crystal; symmetry; case; expt.; method; result
tetragonal As2 Cu1 Ni1 Sr1; I-4m2; +3% strain along [100], no Poisson relaxation; -; DFT (LDA); density of states at the Fermi level 0.397 states/eV per atom
tetragonal Ge2 Ni1 Pd1; P4mm; -; -; DFT (LDA); "density of states at the Fermi level 0.290 states/eV per atom; mean Fermi velocity 6.512 10⁵ m/s"
rhombohedral Mo1 Ti1; R-3m; -; -; DFT-PBEsol; "density of states at the Fermi level 1.271 states/eV per atom; mean Fermi velocity 4.214 10⁵ m/s; energy relative to the Cmmm structure 266.5 meV/atom"
H-phase Ti2AlN; -; -; shear modulus 124 GPa (MAX phase, hexagonal), Young's modulus 285 GPa (211 MAX phase); DFT-PBEsol; "density of states at the Fermi level 0.496 states/eV per atom; shear modulus (Hill average) 126.1 GPa; Young's modulus (Hill average) 301.8 GPa; elastic constant C11 330.3 GPa; elastic constant C12 74.29 GPa; elastic constant C13 94.74 GPa"